Crystal, Space group, Case, Theory, Remark, Result
MgZnF4, Cmmm, "(010) surface, 13.5 Å film", DFT-PBE, -, ionisation energy 8.13 eV
behierite (BO4Ta), -, "(100) face, thickness t = 9.3 Å", DFT-PBE, -, electron affinity 4.37 eV
scandium iron chloride (ScFeCl6), -, 2D form, MACE-MPA-0 (machine-learned potential), doubtful: the cell and its end members may not have kept one structure, E_mix (reference: ScCl3 and FeCl3 sheets of the same type) 22.49 meV per atom
rhombohedral Bi2GeSeTe3, "R3m, No. 160", "2D form, 2-layer", rev-vdW-DF2, doubtful, vacuum work function 4.52 eV